We ran r2SCAN+rVV10 on a surface N atom (bonded to 4 Ga; 2.6 Å below the surface's top heavy atom; one of 5 alike) of GaN(0001) surface with three F atoms per four surface Ga atoms (remark: the slab has an unscreened polarization field) and found that its shortest N-Ga bond distance is 1.89 Å and its d_max(N–Ga) is 1.93 Å.